Task: estimate the r2SCAN+rVV10 result for Ba2SiS4 (P21/m).
Answer: elastic constant (C44) 22.7 GPa, elastic constant (C55) 23.8 GPa, elastic constant (C66) 14.4 GPa, elastic constant (C15) -17.1 GPa, elastic constant (C25) 0.5 GPa and elastic constant (C35) -1.0 GPa

Q: What does DFT (r2SCAN) give for LaPt4Zn (P-6m2)?
A: The nearest neighbours (Pt–Zn) is 2.65 Å, the nearest neighbours (Pt–Pt) is 2.67 Å and the nearest neighbours (La–Pt) is 3.15 Å.

Task: estimate the DFT (r2SCAN) result for Zr3In (I4/mmm).
Answer: absorption of a small sphere in water (400 to 700 nm) 14 μm²/μm³ and absorption of a small sphere in water (700 to 1350 nm) 5.1 μm²/μm³

Task: estimate the DFT (r2SCAN) result for KPdHfF7 (Pnna).
Answer: quadrupole coupling size (Hf) 791 MHz and highest NQR line (Hf) 153 MHz

Q: What does DFT (r2SCAN) give for Mg2Pd9Au (P4/mmm)?
A: The nearest neighbours (Mg–Pd) is 2.77 Å, the nearest neighbours (Pd–Pd) is 2.77 Å and the nearest neighbours (Pd–Au) is 2.78 Å.

Q: What does DFT (r2SCAN) give for RbNaCd3O4 (Cm)?
A: The r2SCAN gap without the coupling is 0.87 eV.

Task: estimate the DFT (r2SCAN) result for InClF2 (P42/mnm).
Answer: quadrupole coupling size (Cl) 26.1 MHz, highest NQR line (Cl) 13.8 MHz, field gradient Vzz (F) 12.8 ×10²¹ V/m² and field gradient's asymmetry (F) 0.19

Task: estimate the DFT (r2SCAN) result for Ti13Sn3 (Amm2).
Answer: electrons per atom (filled shells, Ti 3d) 2.9, band centre from the Fermi level (filled shells, Ti 3d) -1.24 eV, electrons per atom (filled shells, Sn 5s) 1.4, band centre from the Fermi level (filled shells, Sn 5s) -8.27 eV, electrons per atom (filled shells, Sn 5p) 3.3 and band centre from the Fermi level (filled shells, Sn 5p) -3.13 eV